First-principles data

Compound & Symmetry & Method & Result \\
\hline
Ag$_4$Zn$_8$Ge & Pmm2, #25 & r²SCAN & spectral width of the hyperbolic regime 0.00 eV; ⟨ε$_2$^inter⟩ (800–2500 nm) 49 \\
TlPdAuCl$_6$ & Cm, #8 & r2SCAN+rVV10 & electron effective mass along the b axis 0.97 m₀; m$_e$* (⊥ ab) 4.4 m₀; m$_e$* along a 49 m₀ \\
CsUS$_3$ & P6$_3$/mmc, #194 & r2SCAN+rVV10 & magnetization M 0.00 μ_B/atom \\
Ca$_2$LaNbO$_6$ & P2$_1$/c, #14 & r²SCAN & shear elastic modulus 62.4 GPa; modulus of elasticity 162 GPa; negative ratio of transverse to axial strain 0.30; ρ 4.86 g/cm3; bulk modulus of elasticity 132 GPa; universal anisotropy factor A$_U$ 0.23 \\
Zr2TcTl & P4/mmm & r²SCAN & Tl 6p orbital occupancy per atom 2.3; occupied Tl 6p band centre relative to E$_F$ -2.68 eV \\
Y2NiSn6 & Cmmm & r²SCAN & distance between the nearest nickel and tin atoms 2.67 Å; NN Sn–Sn separation 2.93 Å; distance between the nearest yttrium and tin atoms 3.17 Å \\
Hf$_4$SnC$_2$Bi & P-6m2, #187 & r²SCAN & volume 17.8 Å3/atom \\
ScWMo2 & Imm2 & r²SCAN & DOS at E$_F$ 0.79 per eV per atom \\
ZrTi$_2$NiIr$_2$Al$_3$ & Amm2, #38 & r²SCAN & shear elastic modulus 89.4 GPa; modulus of elasticity 229 GPa; negative ratio of transverse to axial strain 0.28; ρ 8.51 g/cm3; bulk modulus of elasticity 175 GPa; universal anisotropy factor A$_U$ 0.15 \\
Ni$_4$Ir$_3$ & I4/mmm, #139 & r²SCAN & Ni 3d orbital occupancy per atom 8.7; occupied Ni 3d band centre relative to E$_F$ -2.26 eV; Ir 5d orbital occupancy per atom 7.9; occupied Ir 5d band centre relative to E$_F$ -3.82 eV \\
ScTi$_2$Co$_3$ & P4/mmm, #123 & r²SCAN & ΔH$_f$ -0.39 eV atom⁻¹ \\
NiPd$_4$Se$_8$ & R-3m, #166 & r²SCAN & ΔH$_f$ -0.28 eV atom⁻¹ \\